crystal  symmetry  case  functional  remark  result  measured
Al3PAsSb  P3m1, trigonal  -  DFT-PBEsol  -  lattice constant a 4.072 Å; lattice constant c 10.02 Å; density 3.563 g/cm³; mean distance to the nearest neighbour 2.448 Å  -
MgGeSi2P4  I-4, tetragonal  -  DFT-PBEsol  -  volume 20.1 Å³/atom  -
Al4As3  R-3m, rhombohedral  -  DFT-PBEsol  -  calculated band gap 0.00 eV  -
Li2GeS3  Cmc21  -  DFT-r2SCAN  -  calculated band gap 2.83 eV  -
Fe2O3  R-3c  +0.5% uniaxial strain along [1-100]  DFT-PBE  -  lattice constant a 4.784 Å; lattice constant c 13.31 Å; density 6.063 g/cm³; mean distance to the nearest neighbour 1.892 Å; shortest distance from Fe to its first shell of neighbours 1.890 Å; longest distance from Fe to its first shell of neighbours 1.964 Å  unstrained Fe2O3 (hematite (alpha, corundum structure), R-3c): a = 5.036, c = 13.749 Å; unstrained Fe2O3 (α (hematite), R-3c): density = 5.26 g/cm³
WMoO4  Cm  at 4.5 GPa  PBE+D3(BJ)  doubtful  electron effective mass 0.64 m_e  -
potassium tantalate (KTaO3)  Pm-3m, cubic  ε_biax = +1.6% in the (111) plane  DFT-PBEsol  -  lattice constant a 4.017 Å; density 6.870 g/cm³; mean distance to the nearest neighbour 2.170 Å; shortest distance from K to its first shell of neighbours 2.813 Å; longest distance from K to its first shell of neighbours 2.867 Å; strain normal to the (111) plane -1.274 %  unstrained KTaO3 (cubic perovskite, Pm-3m): a = 3.988 Å (X-ray diffraction), density = 7.022 g/cm³ (calculated from crystal structure)
MnY2Se4  Fd-3m, cubic  lattice fixed to that of Y2ZnSe4  DFT-PBE  without LO-TO splitting  highest zone-center phonon 230 cm-1  -